{"compound": "calcium lutetium zirconium nitride (CaLu₂ZrN₄)", "space_group": "Cmmm, No. 65", "method": "HSE06 hybrid DFT", "calculated band gap [eV]": 1.0}
{"compound": "strontium iron oxide (Sr₄FeO₆)", "space_group": "C2/c, No. 15", "system": "(010) surface plane", "method": "r2SCAN meta-GGA", "surface energy [J/m²]": 0.7}
{"compound": "disilicon dinitride oxide", "space_group": "Cmc2₁, No. 36", "method": "a search for surface states (r²SCAN)", "calculated semilocal surface band gap [eV]": 4.36}
{"compound": "La-Rh-Zn compound La₂Rh₂Zn₁₅", "space_group": "R3̄m, No. 166", "method": "r2SCAN meta-GGA", "density [g/cm³]": 7.90, "energy above competing phases [meV/atom]": 26, "cohesive energy [eV/atom]": 2.50, "states at Fermi level [per eV per atom]": 0.35}
{"compound": "Sc-Ag-In compound ScAgIn₂", "space_group": "P4/mmm, No. 123", "system": "neutral v_In", "method": "r2SCAN meta-GGA", "change of the net moment by a vacancy [μB]": 0.00}
{"compound": "bismuth zirconium telluride (BiZr₄Te₃)", "space_group": "P6̄m2, No. 187", "method": "r²SCAN+rVV10", "magnetic moment [μB per atom]": 0.0}
{"compound": "Ce-Co-Ga compound Ce₂Co₁₅Ga₂", "space_group": "R3̄m, No. 166", "method": "r2SCAN meta-GGA", "largest atomic moment [μB]": 1.84, "magnetisation [T]": 1.04, "size of the spin polarisation at Fermi level [%]": 55}
{"compound": "nickel zirconium germanide (Ni₂ZrGe)", "space_group": "P6₃/mmc, No. 194", "system": "(0001) surface plane", "method": "r2SCAN meta-GGA", "surface energy [J/m²]": 2.1}
{"compound": "Bi3AlO6", "space_group": "Cmc21", "method": "HSE06 hybrid DFT", "least vertical distance from the electrons' band to the next, near its edge, in HSE06, up to 5 eV [eV]": 0.30}
{"compound": "cubic nitrogen tetroxide", "system": "(321) surface plane", "method": "r²SCAN+rVV10", "surface energy [J/m²]": 0.2}
{"compound": "Th2Au2In", "space_group": "P4/mbm", "method": "r2SCAN meta-GGA", "formation energy [eV per atom]": -0.7}
{"compound": "CsSb₂S₄", "space_group": "P1̄, No. 2", "method": "r2SCAN meta-GGA", "formation energy [eV per atom]": -0.6}